First-principles data

- oxygen vacancy in amorphous In–Ga–Zn–O (In:Ga:Zn = 2:3:1): HISS (remark: a learned potential made the glass; not checked against measurements; some of its traps are shallow in r2SCAN, and may ionise in a larger cell) standard deviation of the ε(+2/0) transition level across defect sites 0.43 eV, standard deviation of the (+2/0) charge transition level over sites, after any downhill hop in each charge state 0.36 eV, standard deviation among sites of the +2/0 charge transition level, both charge states confined to one site 0.42 eV
- single Ru adatom on the Co(0001) surface whose outermost layer is one-quarter Mo: RPBE (remark: the same calculation in r2SCAN+rVV10 missed its lab check on metal adatoms; functionals disagree on its spin; the added element's arrangement is assumed) adsorption energy referenced to the isolated gas-phase atom (negative if bound) -4.648 eV
- substitutional N on the O site in amorphous Ga-Zn-O (Ga:Zn = 1:2), at an O position whose bonds to Zn were 1.95, 1.97, 2.00 and 2.02 Å long before the defect was created: DD-PBE0 (remark: a learned potential made the glass; not checked against measurements, and a related check on crystals missed; one site in one model) (+/-) thermodynamic transition level below the conduction band edge 1.50 eV, (+/-) thermodynamic transition level above the valence band edge 2.47 eV
- Hf0.5Zr0.5O2:Fe (Pca2₁, 12.5% cation-site substitution, 3.12% of O sites vacant for charge balance), fully relaxed, single Hf14Zr14Fe4O62 SQS: r²SCAN+rVV10 effective coordination number of Fe 5.1, average bond length of Fe 2.002 Å, effective coordination number of Hf 6.5, average bond length of Hf 2.120 Å, effective coordination number of Zr 6.5, average bond length of Zr 2.133 Å
- In-Ga-Zn oxide (amorphous, 1:3:6 metal atomic ratio), O atom (bonded to 4 Zn; 3.03 Å from the defect) at an O vacancy holding two H (charge +2; as one H on metal and a hydroxyl; the missing O was bonded to 1 Ga and 3 Zn; nearest metals Ga at 1.7 Å, Zn at 2.0 Å, Zn at 2.1 Å, Zn at 2.4 Å and Ga at 3.3 Å): LAK on r²SCAN geometries (remark: such values missed their lab check; a learned potential made the glass; includes a lasting rearrangement of the glass) ¹⁷O C_Q -2.88 MHz
- low-density amorphous InGaZnO4 (5.53 g/cm³), In atom (bonded to 5 O at 2.03 to 2.50 Å), defect-free quenched configuration #6: LAK on r²SCAN geometries (remark: such values missed their lab check, which had only other elements; a learned potential made the glass) ¹¹⁵In C_Q 305 MHz
- polar orthorhombic Hf0.5Zr0.5O2 with Ce substituting for 12.5% of the cations, (111) film, 0% epitaxial strain, one Hf14Zr14Ce4O64 SQS supercell: r²SCAN+rVV10 mass density 8.053 g/cm3, effective polar-mode frequency 291 cm^-1
- amorphous SiO2 with 4.1 F per nm², reaction HfCp(NMe2)3 → Hf(C5H5)(NMe2)2* + NMe2* (opening one of the surface's Si-O bonds; HfCp(NMe2)3 = (cyclopentadienyl)tris(dimethylamido)hafnium), 1.45 nm² cell, gas at 10 Pa: transition-state theory on rev-vdW-DF2//r²SCAN+rVV10 (remark: this method missed its lab check on sticking probabilities; one patch of a glass that a learned potential made; the product can fall back, so it assumes a further step that takes 1 s; the slab has a lower form; with estimated vibrations) log10 of the site-normalized net reaction rate in s⁻¹ at 150 °C, with competing channels neglected -2.1, log10 of the site-normalized net reaction rate in s⁻¹ at 250 °C, with competing channels neglected -5.2, log10 of the site-normalized net reaction rate in s⁻¹ at 350 °C, with competing channels neglected -7.3, log10 of the site-normalized net reaction rate in s⁻¹ at 450 °C, with competing channels neglected -8.7
- GaN, interstitial iridium atom (Ir_i), spin magnetic moments of 0 and 1 μB in charge states +3 and +2, respectively, metastable in charge state +2: DFT (r2SCAN) (remark: one charge is never the lowest (negative U); the carrier changes its orbital on the way; such barriers missed their lab check, and real ones can be far lower) Marcus-theory energy barrier to electron capture, initial charge +3 0.02 eV, height of the crossing point above the initial-state minimum in the configuration coordinate diagram, hole capture at q = +2 0.00 eV, Marcus barrier for valence-band hole capture by the +2 charge state 0.01 eV
- Janus MoSSe monolayer (S-Mo-Se, Se facing up) on a single MoSe2 layer in AbA CbC registry, stacking order: bottom → top, anions: uppercase, in-plane lattices: strained to match: rev-vdW-DF2 (remark: not checked against measurements) E_VBM − E_vac (top side) -4.839 eV, vacuum-aligned CBM (top-side vacuum reference) -4.006 eV
- H-covered Si(100)-p(2×1) with all dimers doubly occupied (one H per dimer Si), Ti atom (in C6H18N3Ti; bonded to 3 N, and to Si of the surface) of the adsorbed product of the step Si-H* + Ti(NMe2)4 → Si-Ti(NMe2)3* + HNMe2, adsorbed at a surface density of 0.85 × 10¹⁴ per cm²: HSE06 ΔSCF on r²SCAN+rVV10 geometries (remark: its lab check passed, but had no case like this; its calibration, in a metal, may not carry over; the product may have lower forms; less sure for a transition metal in a compound) Ti 2p3/2 BE (vs. E_vac of the adsorbate-free surface, one-point calibration to experiment) 460.13 eV
- gaseous SiMe2(NH2)2: PBE0-D3(BJ) molecular dipole 0.11 D, E_HOMO -6.94 eV, calculated HOMO-LUMO separation 6.63 eV, zero-point energy (ZPE) 331.4 kJ/mol, standard molar entropy S°_m(298 K) 369 J/(mol K), harmonic wavenumber of the most intense infrared absorption 932 cm^-1
- oxygen vacancy in amorphous indium–gallium oxide (In:Ga atomic ratio 1:2), mean over sites, E_F = E_CBM, vs. ½O2: DD-PBE0 (remark: a learned potential made the glass; not checked against measurements; some of its traps are shallow in r2SCAN, and may ionise in a larger cell) charged-state formation energy (q = 0) 3.68 eV
- HfO2 (Pca21), Sn on Hf's site: r²SCAN with HSE06 band edges (remark: such peaks were too low in GaN) emission peak energy for radiative hole capture in charge state -2 3.04 eV
- rutile GeO2 (P42/mnm), Al on Ge's site, in its lowest form at each charge: HSEsol (remark: the supercell may bias an open shell's anisotropy; not checked against measurements) dE_f/dε for biaxial strain in the (001) plane, tension positive, q = 0 -18 meV/%, formation energy change per unit tensile strain under [100] uniaxial stress, defect charge 0 -5 meV/%
- gas-phase reaction GePh4 → GePh3 + Ph: ωB97M(2)//PBE0-D3(BJ) (remark: not checked against measurements) bond-breaking enthalpy at 298 K 387.3 kJ/mol
- Rh(CH2CHCHCH2)Cp adsorbed on Rh(211): optB88-vdW//rev-vdW-DF2 (remark: the same calculation in rev-vdW-DF2 missed its lab check) formation energy (against Rh(CH2CHCHCH2)Cp(g)) -3.79 eV, formation energy w.r.t. Rh(s) + CH4(g) + H2(g) 7.11 eV
- the reaction SiCl2I2* → SiClI2* + Cl* on Si-terminated C54-TiSi2(111): RPBE//rev-vdW-DF2 E_a,app (from the gas-phase reactant) 1.28 eV
- surface reaction CH2CCH_ads → CHCCH_ads + H_ads on single-crystal Mo(111): harmonic transition-state theory on optB88-vdW//rev-vdW-DF2 (remark: the same calculation in rev-vdW-DF2 missed its lab check on barriers) log10 of the forward rate coefficient in s⁻¹ at 200 °C 6.6, log10 of the forward rate coefficient in s⁻¹ at 300 °C 7.8, log10 of the forward rate coefficient in s⁻¹ at 400 °C 8.6, log10 of the site-normalized backward rate constant in s⁻¹ at unit coverages, 300 °C 5.8
- β-Si3N4 (P63/m), Au on Si's site, charge -3, Au relaxed off the site, no free-carrier scattering, 1e20 defects/cm³: HSE06 (partly with r²SCAN force constants) + T-matrix and Boltzmann transport (remark: the same calculation in r2SCAN missed its lab check on dopants that give free carriers; the defect's scattering is probably a little low; this method makes the pure crystal's conductivity far too high) lattice thermal conductivity perpendicular to the c axis at room temperature 33.6 W/mK, lattice thermal conductivity along the c axis at room temperature 63.3 W/mK
- Si/CoSi2(110) adlayer system with atomic Si on the mixed Co/Si termination, 1.21 nm² of surface per periodic cell: rev-vdW-DF2 (remark: not checked against measurements; at best metastable in rev-vdW-DF2) integral formation energy per adsorbate at 16.5 nm⁻², SiH4(g)/H2(g) references -0.24 eV
- loss of F⁻ from CHF2CF2 on gas-phase electron attachment to leave neutral C2HF3, parent molecule: 1,1,2,2-tetrafluoroethyl radical: PBE0-D3(BJ)//ωB97X-D3(BJ) (remark: not checked against measurements) reaction threshold energy from thermochemistry at 0 K -0.61 eV
- CoCl2(10-14) with one added CoCl2 unit, reaction Co(CH3)2* → Co(CH3)2(g) at the added Co atom (originally bonded to 4 Cl), 1.49 nm² cell: rev-vdW-DF2//r²SCAN+rVV10 (remark: not checked against measurements; another spin state is close in energy; its electronic state is in doubt) energy change on desorption of the etch product 2.50 eV
- elementary step CH3C(CH)N* → CH3CCH* + N* at the Co/Si-terminated (100) surface of CoSi: r²SCAN+rVV10//rev-vdW-DF2 (remark: the same calculation in rev-vdW-DF2 missed its lab check; the slab's lower magnetic state isn't used) activation barrier relative to the adsorbed reactant 1.56 eV
- CH2CHCH* + O* → CH2CHC* + OH* on Ru(0001): RPBE//rev-vdW-DF2 activation energy E_a (reference: reactants adsorbed separately) 1.40 eV
- oxygen vacancy in amorphous In–Ga–Zn–O (In:Ga:Zn = 4:1:1), mean over sites, E_F = E_CBM, vs. ½O2: DFT (r2SCAN) (remark: a learned potential made the glass; not checked against measurements) charged-state formation energy (q = +2) 2.48 eV
- am-Ga2O3, O atom (neighbours Ga at 1.86 Å (which has 3 O), Ga at 1.93 Å (5 O), Ga at 1.95 Å (6 O); 2.8 Å from the defect) at an O vacancy holding one H (charge 0; as H on metal; the missing O was bonded to 3 Ga; nearest metals Ga at 1.7 Å, Ga at 1.8 Å, Ga at 1.9 Å, Ga at 3.3 Å and Ga at 3.3 Å): HSE06 on r²SCAN geometries (remark: not checked against measurements; a learned potential made the glass; this form is never the stable one in HSE06) isotropic hyperfine interaction constant of the ¹⁷O nucleus -69.0 MHz, ¹⁷O hyperfine coupling A_xx (smallest-magnitude principal value) -54.0 MHz, intermediate-magnitude ¹⁷O A-tensor principal component -55.0 MHz, ¹⁷O hyperfine principal value (largest in magnitude) -97.0 MHz
- pair of neutral Sn and Te atoms in vacuum, lowest electronic state found, relative to the separated-atom limit: scalar-relativistic PBE0 (remark: not checked against measurements) E_int at R = 0.35 Å 9501.9 eV, E_int at R = 0.4 Å 6640.4 eV, E_int at R = 0.45 Å 4824.3 eV, E_int at R = 0.5 Å 3579.4 eV, E_int at R = 0.6 Å 2028.4 eV, E_int at R = 0.7 Å 1188.3 eV
- TiBr4(ads) on a-Al2O3, OH site density 7.2 /nm², non-dissociative adsorption, θ = 0.90 nm⁻²: r²SCAN+rVV10 (remark: partly dissociated, with a bond stretched by over 18%; one small patch, and a learned potential made the glass; the surface is metastable, as it has a lower form; a bond of the surface opens) deformation energy of the substrate 3.01 eV, ΔE_def of the adsorbate 2.53 eV, interaction energy of the strained adsorbate and surface in the distortion/interaction analysis -7.26 eV, nonlocal dispersion component of E_ads -0.60 eV, change in zero-point vibrational energy on adsorption 0.01 eV, highest harmonic wavenumber of the adsorbate 373 cm^-1
- scission of surface-bound SiH(CH3)2 into surface-bound SiHCH3 and CH3 on Cu(111): RPBE//rev-vdW-DF2 (remark: not checked against measurements) reaction energy at infinite separation of the adsorbed species 1.05 eV
- a-HfO2/a-In2O3 stack, O atom (bonded to 4 Hf at 2.15 to 2.24 Å; 5.1 Å into the amorphous HfO2 from the interface) in a stack: hybrid DFT (HSE06) (remark: one small model of the interface) ground-state intrinsic atomic orbital charge q_IAO of O -0.79 e
- Hf3Al3C5 (P63/mmc), r2SCAN structure: PBEsol + Boltzmann transport with a constant mean free path (remark: the same calculation in r2SCAN missed its lab check; so anisotropic that a polycrystal's value can lie far from the mean; numerically unsure, as it hardly conducts in one direction) apparent charge-carrier density from the modulus of the mean Hall constant at 295 K 1.29 ×10²² cm⁻³